Within PET-OMAD-S (machine-learned potential), TiRuAl2 (P-6m2) is found to have a formation energy of -0.31 eV/atom.
YScGe2 (Amm2, No. 38) was studied in MS-B86bl (remark: doubtful: it includes the strain energy of another functional's geometry), where its formation energy equals -0.89 eV/atom.
Within hybrid DFT (HSE06), WTi3C4 (P-6m2, No. 187) (remark: doubtful: it includes the strain energy of another functional's geometry) is found to have a formation energy of -0.15 eV/atom.
Ba2AuAs (R3m, No. 160) was studied in PET-OMAD-S (machine-learned potential), where its formation energy equals -0.82 eV/atom.
Within revTPSS, InSnSb (F-43m) is found to have a formation energy of 0.16 eV/atom.
Within rSCAN, CdZn3TeSe3 (Pm, No. 6) (remark: doubtful: it includes the strain energy of another functional's geometry) is found to have a formation energy of -0.73 eV/atom.
TiTaWGa (F-43m, No. 216) was studied in PET-MAD-S 1.6 (machine-learned potential), where its formation energy equals -0.12 eV/atom.
Within DFT (r2SCAN), Sn4SSeTe2 (R-3m, No. 166) is found to have a formation energy of -0.32 eV/atom.
Within hybrid DFT (HSE06), PbSn4SeTe4 (I4mm) is found to have a formation energy of -0.32 eV/atom.
B4N2PAs (Pmm2) was studied in DFT (PBEsol), where its formation energy equals -0.17 eV/atom.
AgBiF4 (P4/mmm, No. 123) was studied in PBEsol+D4, where its formation energy equals -1.91 eV/atom.
Within MS-PBEl, Zr2W3N5 (P-6m2, No. 187) (remark: doubtful: it includes the strain energy of another functional's geometry) is found to have a formation energy of -0.58 eV/atom.
PbGe3 (Cmcm, No. 63) was studied in revTPSS (remark: doubtful: it includes the strain energy of another functional's geometry), where its formation energy equals 0.20 eV/atom.
Mg2Pd3In (R-3m) was studied in DFT (PBEsol), where its formation energy equals -0.49 eV/atom.
Within DFT (LDA), AlPSiS (P3m1, No. 156) is found to have a formation energy of -0.54 eV/atom.
Ga2AlPSb2 (P3m1, No. 156) was studied in WC (remark: doubtful: it includes the strain energy of another functional's geometry), where its formation energy equals -0.21 eV/atom.
Within vdW-DF3-opt2, Zr2GaN (R3m, No. 160) is found to have a formation energy of -1.27 eV/atom.
In2Ga2SbN5 (R3m, No. 160) was studied in DFT (PBEsol), where its formation energy equals 0.05 eV/atom.
Fe2RuCo3Ga6 (C2/m) was studied in SOGGA11, where its formation energy equals -0.20 eV/atom.
Within SevenNet-0 (machine-learned potential), PtPdAgSb (F-43m, No. 216) is found to have a formation energy of -0.25 eV/atom.
Al2Sn2Se3S (Fmm2, No. 42) was studied in MACE-MPA-0 (machine-learned potential), where its formation energy equals -0.67 eV/atom.
Within DFT (r2SCAN), CsNbI6 (R-3m, No. 166) is found to have a formation energy of -1.00 eV/atom.
Within BLYP, magnesium thioindate (MgIn2S4) (P-42m, No. 111) is found to have a formation energy of -0.89 eV/atom.
Within hybrid DFT (HSE06), LaTaNi2Ge2 (P-3m1, No. 164) is found to have a formation energy of -0.68 eV/atom.